DFT results

## diamond cubic Si in Fd-3m, Au on Si's site next to interstitial Na, net spin 0 μB at charge 0 and 1 μB at charge -1, in a metastable form at charge 0
r²SCAN results
remark: the spin is unsure; a lower electronic state was found; such values missed their lab check
relaxation energy (charge 0, from the geometry of charge -1): 0.10 eV
Huang Rhys factor (charge 0, from the geometry of charge -1): 6.7
effective phonon energy (charge 0, along the 0/-1 configuration coordinate): 15 meV
relaxation energy (charge -1, from the geometry of charge 0): 0.08 eV
Huang Rhys factor (charge -1, from the geometry of charge 0): 7.4
effective phonon energy (charge -1, along the 0/-1 configuration coordinate): 11 meV

## amorphous InZnO_x (In/Zn = 1/3), O atom (bonded to 2 In and 2 Zn at 1.98 to 2.24 Å), defect-free quenched configuration #6
r2SCAN with semicore states results
remark: such values missed their lab check; a learned potential made the glass
quadrupole coupling C_Q of ¹⁷O: 2.85 MHz